{"compound": "(101) surface of α-cristobalite SiO₂ with 4.9 Q³ silanols per nm²", "system": "reaction O-H* + W(NtBu)2(NMe2)2 → O-W(NtBu)(NHtBu)(NMe2)2* (addition across a double bond), 1.63 nm² supercell", "method": "RPBE//r²SCAN+rVV10", "remark": "not checked against measurements", "highest minimum-to-saddle barrier [eV]": 0.34, "ETS relative to the separated reactants [eV]": 0.78, "reverse Ea, largest rise from a local minimum to a saddle along the reverse path [eV]": 0.08, "overall ΔE‡ (greatest rise from any state to any that follows it) [eV]": 0.78}
{"compound": "amorphous Si₃N₄ surface terminated with 4.3 NH₂ and 4.3 NH per nm²", "system": "etch step (*N)2(*NH)Si(NH2) + HF(g) → (*N)(*NH)SiF(NH2) + *NH (HF breaking the Si-N back bond (to *N)), at the silicon atom originally bound to nitrogen at 1.71, 1.71, 1.81 and 1.85 Å, with the 1.85 Å bond being cleaved, 1.16 nm² slab model", "method": "rev-vdW-DF2//r²SCAN+rVV10", "remark": "r2SCAN+rVV10 missed its lab check on barriers; a higher saddle may lie on the way; its edge-sharing tetrahedra may be unusually reactive; one patch of a glass that a learned potential made; one site of one small amorphous model; the surface is metastable, as it has a lower form", "activation energy Ea with respect to the adsorbed reactant state [eV]": 1.35, "barrier height relative to the separated reactants [eV]": 0.46, "reverse activation energy [eV]": 2.38, "overall activation barrier ΔE‡ (largest uphill difference between any state and a subsequent one) [eV]": 1.35}
{"compound": "fluorine-terminated β-phase Ga₂O₃(010), terminal F 2.9 nm⁻², bridging F 8.7 nm⁻²", "system": "etch step *GaF3 + *O + HF(g) + H2O(g) → *GaF3-F + *O-H + H2O(g) (HF splitting its H-F bond over GaF3 and O, with H2O as the proton's relay), 1.37 nm² surface cell", "method": "RPBE//r²SCAN+rVV10", "remark": "not checked against measurements; a barrierless path may exist; a higher saddle may lie on the way; the saddle covers only a later part of the step; the surface is metastable, as it has a lower form", "activation energy Ea with respect to the adsorbed reactant state [eV]": 0.61, "barrier height relative to the separated reactants [eV]": -0.66, "overall reaction barrier, taken as the greatest climb from any state to a later one on the energy profile including desorption [eV]": 0.97}
{"compound": "otherwise clean Si(001)-2×1", "system": "reaction SiH2Cl* → SiH2* + Cl* (decomposition of an adsorbed fragment; the group's Cl moves to a surface Si atom that is three or more bonds from its site, and its Si atom bonds to a surface Si atom that is two bonds from its site) at the two atoms of one dimer (Si-SiH2Cl and Ge-Cl), 2.36 nm² cell", "method": "r²SCAN+rVV10", "remark": "this method missed its lab check on barriers; a state with two lone dangling bonds may have a lower, spin-polarized form; the reference surface relaxed to a lower form", "activation energy [eV]": 0.56, "reverse activation energy [eV]": 1.15}
{"compound": "a-GeSe₂", "system": "reaction Ge-Se + HF → Ge-F + H-Se of one molecule with one Ge-Se bond, a single typical 2.41 Å bond between the attacked Ge (bound to 4 Se) and the leaving Se (bound to 2 Ge, bond angle 103°)", "method": "r²SCAN+rVV10", "remark": "barely checked against measurements; a learned potential made the glass; probably about 0.2 eV too low, to judge by coupled cluster on molecules; a higher saddle may lie on the way", "barrier to reaction from the molecule's energetically most favourable state beside the bond [eV]": 1.25}
{"compound": "H-covered Ge(110) surface, apart from the reacting sites", "system": "reaction PCl3(g) → PCl2* + Cl* (dissociative adsorption) at two bonded surface atoms (bare Ge and bare Ge), 1.36 nm² surface cell", "method": "RPBE//r²SCAN+rVV10", "remark": "r2SCAN+rVV10 missed its lab check on barriers; a lower path may exist", "energy barrier measured from the adsorbed state [eV]": 0.29, "transition state energy with respect to the isolated reactants [eV]": 0.67, "reverse activation energy [eV]": 1.64, "Ea,overall (largest energy increase from any state to a later one) [eV]": 0.67}
{"compound": "hydroxylated anatase TiO2(001), with 4.7 terminal OH per nm²", "system": "reaction O-TiBr3* + H2O → O-TiBr2(OH)* + HBr (co-reactant's ligand exchange; following O-H* + TiBr4 → O-TiBr3* + HBr; the grafted Ti is bonded to one O and one OH of the surface), 1.28 nm² cell", "method": "r²SCAN+rVV10", "remark": "this method missed its lab check on barriers; the barrier may be largely the molecule's release from another site; the saddle covers only part of the step; the saddle may be that of another motion", "energy barrier measured from the adsorbed state [eV]": 0.63, "transition state energy with respect to the isolated reactants [eV]": -0.24, "activation energy of the reverse reaction starting from an intermediate [eV]": 0.22, "energetic span of the reaction path, desorption included (largest rise from any state to a later one) [eV]": 0.97}
{"compound": "a-Hf₂Si₂O₅N₂", "system": "reaction Hf-O + NH3 → Hf-NH2 + H-O of one molecule with one Hf-O bond, local environment of one bond selected as typical: 2.03 Å long, 5 O and 1 N on the attacked Hf, 1 Si and 2 Hf on the outgoing O, whose other bonds lie at 84° and 131° to it", "method": "r²SCAN+rVV10", "remark": "barely checked against measurements; a learned potential made the glass; other bonds change too; probably about 0.2 eV too low, to judge by coupled cluster on molecules; the search is unsure in glasses with a metal; includes the molecule's move from another atom, where it may react more easily; the attacked bond doesn't fully break", "barrier to reaction from the molecule's energetically most favourable state beside the bond [eV]": 1.70}
{"compound": "LaF₃(0001)", "system": "ligand transfer F* + GeCl4 → Cl* + GeFCl3, which hands Cl to a top La atom (originally bonded to 9 F), 1.33 nm² surface cell", "method": "rev-vdW-DF2//r²SCAN+rVV10", "remark": "r2SCAN+rVV10 missed its lab check on barriers; other bonds change too; the saddle may be that of another motion", "activation energy referenced to the starting configuration of the path [eV]": 0.63, "TS energy relative to separated reactants [eV]": 0.12, "activation energy of the reverse reaction, measured from an intermediate [eV]": 0.79, "effective barrier including desorption, defined as the largest rise from any state to a later state [eV]": 0.69}
{"compound": "bare InAs(110)", "system": "reaction TiCl4 → TiCl3* + Cl* (dissociative adsorption), 1.57 nm² cell", "method": "HSE06-D3(BJ)//r²SCAN+rVV10", "remark": "r2SCAN+rVV10 missed its lab check on barriers", "energy barrier measured from the adsorbed state [eV]": 0.19, "transition state energy with respect to the isolated reactants [eV]": -1.12, "reverse activation energy [eV]": 0.29, "Ea,overall (largest energy increase from any state to a later one) [eV]": 0.19}
{"compound": "bare GaN(10-10)", "system": "reaction TiCl4 → TiCl3* + Cl* (dissociative adsorption), 0.99 nm² cell", "method": "HSE06-D3(BJ)//r²SCAN+rVV10", "remark": "r2SCAN+rVV10 missed its lab check on barriers; a higher saddle may lie on the way; other bonds change too; the saddle covers only a later part of the step", "forward energy barrier from the beginning of the minimum-energy path [eV]": 0.05, "ETS relative to the separated reactants [eV]": -3.53}
{"compound": "Ta(110) surface, no adsorbates or surface termination groups", "system": "reaction Ti(NMe2)3* → Ti(NMe2)2* + NMe2* (further dissociation; following Ti(NMe2)4 → Ti(NMe2)3* + NMe2*; the grafted Ti is bonded to three Ta of the surface), 1.23 nm² surface cell", "method": "rev-vdW-DF2//r²SCAN+rVV10", "remark": "not checked against measurements; a structure isn't fully relaxed; the starting surface has a lower form", "activation energy [eV]": 0.67}
{"compound": "bare zinc-blende ZnS(110)", "system": "etch step NF3(g) → F (on 1 Zn) + NF2 (on 1 S) (NF3 breaking its N-F bond), 1.22 nm² cell", "method": "RPBE//r²SCAN+rVV10", "remark": "not checked against measurements", "energy barrier from the adsorbed state [eV]": 0.41, "TS energy relative to separated reactants [eV]": 0.64, "reverse activation energy [eV]": 0.34, "Ea,overall (largest rise from any state to a later one) [eV]": 0.64}
{"compound": "a-ZrO₂", "system": "reaction Zr-O + H2S → Zr-SH + H-O of one molecule with one Zr-O bond, bond with min. ETS among those tested", "method": "rev-vdW-DF2 on r²SCAN+rVV10 geometries", "remark": "barely checked against measurements; a learned potential made the glass; probably about 0.2 eV too low, to judge by coupled cluster on molecules; the search is unsure in glasses with a metal; the molecule may have easier ways to react; the attacked bond doesn't fully break; includes the molecule's move from another atom, where it may react more easily", "barrier to reaction from the molecule's energetically most favourable state beside the bond [eV]": 0.16}
{"compound": "clean CuO(111) surface", "system": "ligand transfer O* + SF4 → O-SF3* + F*, which hands F to a top Cu atom (originally bonded to 3 O), 1.39 nm² surface cell", "method": "r²SCAN+rVV10", "remark": "not checked against measurements; no saddle was found; r2SCAN+rVV10 distorts this crystal's cell", "activation energy referenced to the starting configuration of the path [eV]": 0.00}
{"compound": "bare TiN(100)", "system": "reaction AlMe2(OiPr) → AlMe(OiPr)* + Me* (dissociative adsorption), 1.16 nm² cell", "method": "r²SCAN+rVV10", "remark": "this method missed its lab check on barriers; its electronic state is in doubt", "energy barrier measured from the adsorbed state [eV]": 2.01, "transition state energy with respect to the isolated reactants [eV]": -0.88, "reverse activation energy [eV]": 0.02}